Computed values

crystal; symmetry; system; theory; remark; result
zinc blende BN; -; diffusion of B-site Ca via B vacancies, q=-4; HSE06; -; migration barrier (in all three dimensions) 4.08 eV
rutile TiO2; -; Sb diffusing interstitially, q=+5; r²SCAN; r2SCAN's barrier changed by -0.58 eV from the smaller supercell to the larger, so it may not be converged in the cell's size; "migration barrier (within the (0 0 1) plane) 1.58 eV; upper bound on the migration barrier (in all three dimensions) 2.09 eV"
zinc blende InP; -; Sb diffusing interstitially, q=+1; HSE06; -; migration barrier (in all three dimensions) 1.09 eV
3C-SiC; -; H diffusing interstitially, q=-1; r²SCAN; "The final single points moved r2SCAN's barrier by -0.21 eV, so it depends on the k-points, or on which electronic state a run finds; At the lowest form or the saddle a carrier is only weakly bound, and spreads over much of the supercell"; migration barrier (in all three dimensions) 1.56 eV
rutile SnO2; -; Sn diffusion via vacancies, q=-4; HSE06; "In 72 sites r2SCAN's value is 3.32 eV, so it may not be converged with the cell's size; r2SCAN's value in the smaller cell, where this and the later corrections are taken, differs from the larger cell's by 0.36 eV; not checked against measurements"; migration barrier (one hop, over the second shortest distance, 3.73 Å) 3.07 eV
Ba5SrO6; C2/m; Ba migration by the interstitial mechanism, charge: 2, path: the easiest; HSE06 on a learned potential's paths; -; migration barrier 0.55 eV
zinc blende ZnSe; -; diffusion of Se-site N via Se vacancies, q=-1; r²SCAN; -; "migration barrier (in all three dimensions) 2.81 eV; top of the highest hop in which the guest moves 2.81 eV"
bixbyite Sc2O3; -; Pd diffusing interstitially, q=+2, unpaired electrons: 2; HSE06; "If the spin changes on the way, to 0 unpaired electrons, the barrier in r2SCAN could be as low as 1.37 eV; If the spin changes on the way, to 0 unpaired electrons, the barrier in HSE06 could be as low as 1.28 eV"; migration barrier (in all three dimensions) 2.07 eV
β-Ga2O3; -; Sn diffusing interstitially, q=+2; HSE06; this method missed its lab check; migration barrier (along [0 1 0]) 1.09 eV
InSbS3; Pnma; In migration by the interstitial mechanism, charge: 3, path: the easiest; HSE06 on a learned potential's paths; -; migration barrier 0.44 eV
Si2N2O; -; B migration by the interstitial mechanism, orthorhombic, charge -1; r²SCAN; this method missed its lab check; migration barrier (within the (0 0 1) plane) 3.39 eV
La2O3; P-3m1; Zr migration by the vacancy mechanism, hexagonal, on La's site, paired with a vacancy of La, charge -2; r²SCAN; -; "migration barrier (within the (0 0 1) plane) 1.81 eV; top of the highest hop in which the guest moves 1.81 eV; upper bound on the migration barrier (in all three dimensions) 2.90 eV"
Cu2O; Pn-3m; Sn migration by the interstitial mechanism, cuprite, charge +2; HSE06; -; migration barrier (in all three dimensions) 0.46 eV
polar orthorhombic HfO2; -; diffusion of O-site S via O vacancies, q=+2; HSE06; -; "migration barrier (along [0 0 1]) 1.61 eV; top of the highest hop in which the guest moves 0.45 eV"
tetragonal ZrSiS; No. 129; S diffusion via vacancies, path: the easiest; r2SCAN on a learned potential's paths; -; migration barrier 2.97 eV
Mo; Im-3m; Al migration by the vacancy mechanism, bcc, on Mo's site, paired with a vacancy of Mo; r²SCAN; -; "migration barrier (in all three dimensions) 1.58 eV; top of the highest hop in which the guest moves 0.77 eV; activation energy of diffusion 4.52 eV; vacancy formation energy 3.07 eV; solute-vacancy binding energy (positive if they attract) 0.12 eV"